Simulation summary

| Compound | Case | Method | Remark | Result |
|---|---|---|---|---|
| gaseous Ru(dmae)⁺ | triplet, cation of: (2-dimethylaminoethoxo)ruthenium | r2SCAN-D4//ωB97X-D3(BJ) | the singlet is spin-contaminated, so the true gap is probably about twice this | ΔE_elec(singlet − triplet) 0.26 eV |
| low-density amorphous InGaZnO4 (4.75 g/cm³) | In atom (neighbours O at 2.02, 2.06, 2.06 and 2.11 Å; nearest metal Zn at 3.26 Å; 4.72 Å from the defect) at an O vacancy holding one H (charge 0; as H on metal; the missing O was bonded to 2 In and 1 Ga; nearest metals Ga at 1.8 Å, In at 2.2 Å, In at 2.4 Å, Ga at 3.3 Å and Zn at 3.3 Å) | HSE06 on r2SCAN geometries | not checked against measurements; a learned potential made the glass; it may ionize in a larger cell; this method's Ga and In couplings were 30 to 70% too small in two measured radicals; the isotropic part lacks core polarization; this form is never the stable one in HSE06 | ¹¹⁵In isotropic hyperfine coupling constant 214 MHz; smallest-magnitude principal value of the ¹¹⁵In hyperfine tensor 210 MHz; intermediate-magnitude principal value of the ¹¹⁵In hyperfine tensor 210 MHz; principal ¹¹⁵In hyperfine coupling constant of greatest magnitude 223 MHz |